cubic Fr2LiYBr6 (Fm-3m) by r2SCAN+rVV10 shifted to the HSE06 gap -> static refractive index n(0) 1.82, high-frequency relative permittivity 3.33, refractive index at a wavelength of 589 nm 1.86, Abbe number 33, photon energy hν at the 1 per micron onset of direct absorption 5.46 eV, calculated absorption threshold measured from the band-gap energy 0.15 eV